| Crystal | Space group | Functional | Average volume per atom [Å^3/atom] |
|---|---|---|---|
| Ni2Be3Si | P3m1 | DFT-r2SCAN | 9.2 |